Within r2SCAN0, Ca6HfO8 in Fm-3m is found to have a calculated band-gap energy of 7.0 eV.
Ba5Sc6O14 in Cmc21 was studied in PBE0, where its calculated band-gap energy equals 5.8 eV.
PbTe5O11 in C2/c was studied in HSE06, where its calculated band-gap energy equals 4.5 eV.
Bi2In4S9 in P21/m was studied in HSE06, where its calculated band-gap energy equals 2.5 eV.
Within HSE06, Sr3ZnV12O32 in Cm is found to have a calculated band-gap energy of 2.4 eV.
Within HSE06, NaGdTiO4 in Pbcm is found to have a calculated band-gap energy of 4.2 eV.
lithium diselenide in P-1 was studied in HSE06, where its calculated band-gap energy equals 1.6 eV.
MgHgZn2Se4 in I-4 was studied in r2SCAN+rVV10, where its calculated band-gap energy equals 1.4 eV.
K2GeTe5 in I4/mcm was studied in HSE06, where its calculated band-gap energy equals 0.6 eV.
Ba8CoNb7O28 in Cm was studied in HSE06, where its calculated band-gap energy equals 2.3 eV.
Cu16Fe8SbSi7Se32 in C2 was studied in HSE06, where its calculated band-gap energy equals 0.6 eV.
Within r²SCAN, RbGdO2 in R-3m is found to have a calculated band-gap energy of 3.8 eV.
Zr36N2F in P-3m1 (nonmagnetic calculation) was studied in r²SCAN, where its calculated band-gap energy equals 0.0 eV.
Within r²SCAN, manganese(III) oxide in Ibca is found to have a calculated band-gap energy of 0.4 eV. Measurements on Mn2O3 (ζ, perovskite, P-1) find a band gap of 0.45 eV (direct).
Within r²SCAN, Ba8Sr8Ca8WMo7O48 in F-43m is found to have a calculated band-gap energy of 2.5 eV.
Within r2SCANh, Zn7PbSi8Sb4As12 in P1 is found to have a calculated band-gap energy of 0.6 eV.